DFT results

- rhombohedral ordered LiMg0.5Zn0.5Cl3 [R3]: r2SCAN with spin–orbit coupling valence-band spin-splitting energy 25 meV, conduction-electron spin splitting 0.00 meV